DFT results

crystal & system & theory & remark & result \\
\hline
amorphous SiO2 with 4.1 OH per nm² & reaction [C11H19O2]* + Ru(EtCp)2 → EtCp* + [C11H19O2]Ru(EtCp) (Ru(EtCp)2 = bis(ethylcyclopentadienyl)ruthenium) at a full inhibitor layer of 2,2,6,6-tetramethyl-3,5-heptanedione (enol) (bound by Hthd + OH* → C11H19O2* + H2O; 1.4 per nm²), 1.45 nm² cell, gas at 10 Pa & transition-state theory on HSE06-D3(BJ)//r2SCAN+rVV10 & not checked against measurements; a structure isn't fully relaxed; from a constrained structure, not a true saddle; one patch of a glass that a learned potential made; the reference layer relaxed to a lower form; the slab has a lower form; with estimated vibrations & log10 k_fwd (k_fwd in s⁻¹, adsorbed reactant) at 250 °C -73.1 \\
bare W(110) slab & reaction Zr(NMe2)4 → Zr(NMe2)3* + NMe2* (Zr(NMe2)4 = tetrakis(dimethylamido)zirconium) at a full inhibitor layer of acetic acid (bound by AcOH → C2H3O2* + ½ H2; 7.4 per nm²), 1.48 nm² cell, gas at 10 Pa & transition-state theory on rev-vdW-DF2//r2SCAN+rVV10 & not checked against measurements; from a constrained structure, not a true saddle; the inhibitors move aside, over an unknown barrier; with estimated vibrations & log10 k_fwd (k_fwd in s⁻¹, adsorbed reactant) at 250 °C -53.0 \\
bare Mo(110) slab & reaction Mo(CO)6 → Mo(CO)5* + CO* at a full inhibitor layer of pyrrole (bound by pyrrole → C4H4N* + ½ H2; 4.6 per nm²), 1.54 nm² cell, gas at 10 Pa & transition-state theory on rev-vdW-DF2//r2SCAN+rVV10 & not checked against measurements; a structure isn't fully relaxed; from a constrained structure, not a true saddle; with estimated vibrations & log10 k_fwd (k_fwd in s⁻¹, adsorbed reactant) at 250 °C -26.6 \\
OH-terminated a-WO₃ (4.1 OH/nm²) as a model for tungsten native oxide & reaction Hf(NMe2)4 → HfC8H24N4(H2)* (in which the surface's O-H bond parts, with what it took from the surface in brackets; Hf(NMe2)4 = tetrakis(dimethylamido)hafnium) at a full inhibitor layer of trimethoxy(propyl)silane (bound by Si(nPr)(OMe)3 + H* → SiC5H13O2* + CH4O; 2.0 per nm²), less one molecule per cell,, 1.46 nm² cell, gas at 10 Pa & transition-state theory on rev-vdW-DF2//r2SCAN+rVV10 & not checked against measurements; from a constrained structure, not a true saddle; one patch of a glass that a learned potential made; with estimated vibrations & log10 k_fwd (k_fwd in s⁻¹, adsorbed reactant) at 250 °C -29.8 \\
bare a-HfO₂ & reaction HfCl4 → HfCl3* + Cl* at a full inhibitor layer of (dimethylamino)trimethylsilane (bound by SiMe3(NMe2) → SiC3H9* + C2H6N*; 0.8 per nm²), 1.19 nm² cell, gas at 10 Pa & transition-state theory on rev-vdW-DF2//r2SCAN+rVV10 & not checked against measurements; from a constrained structure, not a true saddle; one patch of a glass that a learned potential made; with estimated vibrations & log10 k_fwd (k_fwd in s⁻¹, adsorbed reactant) at 250 °C 11.8 \\
amorphous Al₂O₃ with 7.2×10¹⁴ OH/cm² & reaction O-H* + MoO2Cl2 → O-MoO2Cl* + HCl at a full inhibitor layer of CF3C2H4SH (bound by CF3C2H4SH + OH* → C3H4SF3* + H2O; 2.7 per nm²), 1.11 nm² cell, gas at 10 Pa & transition-state theory on HSE06-D3(BJ)//r2SCAN+rVV10 & not checked against measurements; an unconfirmed saddle; one patch of a glass that a learned potential made; the slab has a lower form; with estimated vibrations & log10 k_fwd (k_fwd in s⁻¹, adsorbed reactant) at 400 °C 2.2 \\
amorphous Ta₂O₅ with 4.7×10¹⁴ OH/cm² & reaction MoO2Br2 → MoO2Br* + Br*, 1.27 nm² cell, gas at 10 Pa & transition-state theory on HSE06-D3(BJ)//r2SCAN+rVV10 & r2SCAN+rVV10 missed its lab check on sticking probabilities; a higher saddle may lie on the way; includes a surface proton's move; one patch of a glass that a learned potential made; other bonds change too; the saddle may be that of another motion; the slab has a lower form; with estimated vibrations & log10 k_fwd (k_fwd in s⁻¹, adsorbed reactant) at 250 °C 11.6 \\
bare Ru(0001) slab & reaction CoCp(CO)2 → Co(C5H5)(CO)* + CO* (CoCp(CO)2 = dicarbonyl(cyclopentadienyl)cobalt) at a full inhibitor layer of butanethiol (bound by BuSH → C4H9S* + ½ H2; 5.7 per nm²), less one molecule per cell,, 1.57 nm² cell, gas at 10 Pa & transition-state theory on rev-vdW-DF2//r2SCAN+rVV10 & not checked against measurements; from a constrained structure, not a true saddle; its electronic state is in doubt; the inhibitors move aside, over an unknown barrier; the top may be a constrained point on the way into the layer; with estimated vibrations & log10 k_fwd (k_fwd in s⁻¹, adsorbed reactant) at 250 °C -1.4 \\
a-Si₃N₄ slab terminated by NH₂ (4.3 nm⁻²) and NH (4.3 nm⁻²) & reaction N-H* + MoCl5 → N-MoCl4* + HCl at a full inhibitor layer of octylphosphonic acid (bound by OctPO3H2 + NH2* → PC8H18O3* + NH3; 4.3 per nm²), 1.16 nm² cell, gas at 10 Pa & transition-state theory on rev-vdW-DF2//r2SCAN+rVV10 & not checked against measurements; from a constrained structure, not a true saddle; its edge-sharing tetrahedra may be unusually reactive; one patch of a glass that a learned potential made; other bonds change too; the slab has a lower form; with estimated vibrations & log10 k_fwd (k_fwd in s⁻¹, adsorbed reactant) at 400 °C -26.4 \\
bare TiN(100) & reaction Ru(dmbd)(CO)3 → Ru(dmbd)(CO)2* + CO* (Ru(dmbd)(CO)3 = tricarbonyl(2,3-dimethylbutadiene)ruthenium), 1.16 nm² cell, gas at 10 Pa & transition-state theory on optB88-vdW//r2SCAN+rVV10 & r2SCAN+rVV10 missed its lab check on sticking probabilities; with estimated vibrations & log10 k_fwd (k_fwd in s⁻¹, adsorbed reactant) at 250 °C 7.3 \\
hydroxylated monoclinic ZrO₂ (-111) surface with a bridging OH density of 4.5 nm⁻² & reaction O-[C3H9Si]* + MoO2Cl2 → O-MoO2Cl* + [C3H9Si]Cl at a full inhibitor layer of (dimethylamino)trimethylsilane (bound by SiMe3(NMe2) + H* → SiC3H9* + C2H7N; 3.0 per nm²), less one molecule per cell,, 1.33 nm² cell, gas at 10 Pa & transition-state theory on HSE06-D3(BJ)//r2SCAN+rVV10 & not checked against measurements; with estimated vibrations & log10 k_fwd (k_fwd in s⁻¹, adsorbed reactant) at 400 °C 0.7 \\
amorphous MoO₃ with 4.1 OH/nm² (model of the native oxide on Mo) & reaction HfCpCl3 → Hf(C5H5)Cl2* + Cl* (HfCpCl3 = trichloro(cyclopentadienyl)hafnium), 1.46 nm² cell, gas at 10 Pa & transition-state theory on rev-vdW-DF2//r2SCAN+rVV10 & this method missed its lab check on sticking probabilities; from a constrained structure, not a true saddle; one patch of a glass that a learned potential made; with estimated vibrations & log10 k_fwd (k_fwd in s⁻¹, adsorbed reactant) at 250 °C 7.7 \\
bare Cu(111) slab & reaction HfI4 → HfI4* (between the inhibitors) at a full inhibitor layer of acetylacetone (enol) (bound by Hacac → C5H7O2* + ½ H2; 2.7 per nm²), 1.48 nm² cell, gas at 10 Pa & transition-state theory on rev-vdW-DF2//r2SCAN+rVV10 & not checked against measurements; from a constrained structure, not a true saddle; the inhibitors move aside, over an unknown barrier; the top may be a constrained point on the way into the layer; with estimated vibrations & log10 k_fwd (k_fwd in s⁻¹, adsorbed reactant) at 250 °C 8.9 \\